DFT results

Compound; Space group; System; Functional; Rigidity modulus [GPa]; Young's modulus [GPa]
InHgAsSe; R3m, rhombohedral; -; r2SCAN+rVV10; 21; 55
Rh2GeAs; Pmc21, orthorhombic; -; r2SCAN; 85; 220
V2Ba8ON8; P-1, triclinic; ISPIN = 1; r2SCAN+rVV10; 22.2; 58.4
Y4SiC2; Cmcm; -; r2SCAN+rVV10; 60; 148
LaMg3Ir; Pnma; -; r2SCAN+rVV10; 24; 62
InYb2Ge2; P4/mbm, tetragonal; -; r2SCAN+rVV10; 44; 108
AlCo10B3; Fm-3m, cubic; -; r2SCAN; 82; 220
InAg5Y12; Immm, orthorhombic; -; r2SCAN; 22; 58
Nb15SrN20; Cm, monoclinic; -; r2SCAN; 120; 302
Ba2P2S6; P21/c; -; r2SCAN+rVV10; 15; 37
Ga2Ca3N4; C2/c, monoclinic; -; r2SCAN; 71; 178
Ti4CuO2; P-3m1; -; r2SCAN; 94; 239
Ag2ZnIn2S5; Cm; -; r2SCAN; 18; 50
Y2FeGe4; P21; -; r2SCAN; 51; 128
Ge3Sb4O12; I-43d; -; r2SCAN; 37; 84
BiTi5; Cmmm, orthorhombic; -; r2SCAN+rVV10; 46; 120
Co2FeSc; R-3m, rhombohedral; -; r2SCAN; 56; 149
L12 Pt3Ge; Pm-3m, cubic; -; r2SCAN; 52; 146
GdKSe4; P4/nbm, tetragonal; -; r2SCAN; 23; 56
In9Cu2Cs; P6/mmm, hexagonal; -; r2SCAN+rVV10; 9; 25
Zn2Ag9Sr; I41/amd, tetragonal; -; r2SCAN; 25; 68
AgAlSi3O8; P-1; -; r2SCAN; 29; 76
Ti2BaO5; Cmce, orthorhombic; -; r2SCAN; 53; 136
Fe3B2; P4/mbm; -; r2SCAN; 159; 389
IrAl35N36; P3m1, trigonal; -; r2SCAN; 118; 297
K3TaTe2Se2; Pnma; -; r2SCAN+rVV10; 5; 13
Al4La3; Immm, orthorhombic; -; r2SCAN; 27; 69
η-Zn3Ti3O; -; -; r2SCAN; 96; 237
SnCoY; Pnma, orthorhombic; -; r2SCAN; 51; 125
ScPd3Zn2; Cmmm; -; r2SCAN; 50; 133
Li2ZnSnS4; I-4; -; r2SCAN; 20; 53
Ti4ZnGa3; Fmmm; -; r2SCAN; 69; 176